Within B3PW91, Hg3Mg6SeS5Te3 in P31m (remark: doubtful: it includes the strain energy of another functional's geometry) is found to have a formation energy referenced to the P3m1 phases of HgMg2Se2Te and HgMg2S2Te of -1.585 meV/atom.